DFT results

crystal; symmetry; case; functional; remark; result
MnLi2O2F; #9; +2% biaxial strain in the (001) plane, other dimensions held; PBEsol; -; net magnetic moment 0.67 μB per atom
MoSSe; #187; -0.75% biaxial strain in the (0001) plane; LDA; -; volume 18.0 Å³ per atom
Ga4TeSe2S; R3m; -; PBE+D3(BJ); -; volume 25.0 Å³ per atom
fluorite-type CuAl2; -; +3% biaxial strain in the (001) plane; PBE; -; lowest optical phonon at the zone centre (negative if imaginary) 239.2 cm⁻¹
Zn3STe2; #21; -1.2% biaxial strain in the (001) plane; HSE06@PBE; -; computed band gap 2.00 eV
W2S3Se; -; isolated sheet, +3% biaxial strain in its plane; PBE; doubtful; ionization potential 5.22 eV
HfSc2O5; #36; -3.6% uniaxial strain along [100], other dimensions held; PBEsol; -; "energy relative to the unstrained cell 16.63 meV/atom; uniaxial stress, positive in tension -10.99 GPa"
GeSi3; R-3m; -; LDA; -; "elastic constant C33 187.3 GPa; elastic constant C44 54.76 GPa; Poisson's ratio (Hill average) 0.230; Vickers hardness (empirical estimate) 9.103 GPa; longitudinal speed of sound in a polycrystal 7.320 km/s; transverse speed of sound in a polycrystal 4.337 km/s"
Mg2PI; R3m; -; GW (G0W0 from PBE); -; computed band gap 2.16 eV
Pb2ZrTiO6; Cm; -; PBE; -; volume 14.2 Å³ per atom
body-centered cubic elemental tantalum; -; -; optB86b-vdW; -; "density of states within about 0.2 eV of the Fermi level 1.335 states/eV per atom; mean Fermi velocity 6.001 10⁵ m/s"
Ni4B3; C2/c; -; LDA; -; density of states within about 0.4 eV of the Fermi level 0.410 states/eV per atom